First-principles data

Sr-Y-Pt compound SrY3Pt8 (P3m1) / r²SCAN / formation energy: -1.04 eV/atom
lanthanum nickel silicide (La2Ni3Si6) (Cmmm) / r²SCAN / interband ε2 (3 eV): 14 / interband ε2 (5 eV): 13